Simulation summary

formula & symmetry & system & theory & remark & substitution energy [eV] \\
\hline
rhombohedral Al7P5As2 & R3m, rhombohedral & As-site Ge (GeAs) (site 1 of 2), on 1 of 8 sublattice sites & r2SCAN+D3(BJ) & - & 2.11 \\
monoclinic Ga4CaO7 & C2/c, monoclinic & Ga-site Ge (GeGa) (site 1 of 2), on 1 of 8 sublattice sites & HSE06 & - & 2.76 \\
tetragonal InAu5Ge & P4/mmm, tetragonal & In-site Sn (SnIn), on 1 of 4 sublattice sites & HSE06 & doubtful: it includes the strain energy of another functional's geometry & 0.43 \\
trigonal ZrHf2Ba3O9 & P-3m1, trigonal & Hf-site Nb (NbHf), on 1 of 6 sublattice sites & r²SCAN & - & 3.21 \\
YAuO2 & P63/mmc & La substituting for Y, 1 in 8 & PBEsol & - & 0.53 \\
orthorhombic BH3S & Pmc21, orthorhombic & S-site Se (SeS), on 1 of 12 sublattice sites & optB88-vdW & doubtful: it includes the strain energy of another functional's geometry & 0.86 \\
Al3NPAs & P1 & Sb substituting for P (site 2 of 2), 1 in 8 & PET-MAD-S 1.6 (machine-learned potential) & - & 2.17 \\
orthorhombic Cr5B2P & Fmmm, orthorhombic & Cr-site Mo (MoCr) (9-fold site), on 1 of 20 sublattice sites & PET-OMat-S (machine-learned potential) & - & 0.24 \\